Compound & Symmetry & System & Method & Remark & Result \\
\hline
Ag$_3$Mg$_2$PtO$_6$ & No. 12 & calculated at 300 K & r2SCAN & metallic, and in good metals electrons carry most of the heat; the lattice part leaves out scattering by electrons, so may be too high & lattice thermal conductivity 16 W/(m K); isotopically pure lattice thermal conductivity 16 W/(m K); lattice thermal conductivity in 100 nm grains 8.2 W/(m K); lattice thermal diffusivity 6.1 mm²/s; isochoric heat capacity 2.58 MJ/(m³ K); heat capacity weighted anharmonic linewidth percent of frequency 0.91 \\
Rb$_3$P$_6$N$_{11}$ & No. 213 & calculated at 600 K & r2SCAN & - & frequency below which heat is carried (50%) 84 cm-1; frequency below which heat is carried (90%) 676 cm-1 \\